r²SCAN run on NaCsGe2Br6 (Pm) finished: average Na-site bond length (10 nearest neighbors) = 3.634 Å
PBEsol run on NaHS (sodium sulfhydrate) (P2_1/m) finished: average Na-site bond length (10 nearest neighbors) = 2.863 Å